Crystal; Symmetry; System; Method; Result
HfTiNb2Ge2; #107; -; hybrid DFT (HSE06); bulk modulus K 156 GPa
calcium metagermanate; #63; in the CaSnO3 lattice; hybrid DFT (HSE06); theoretical minimum direct band gap 2.960 eV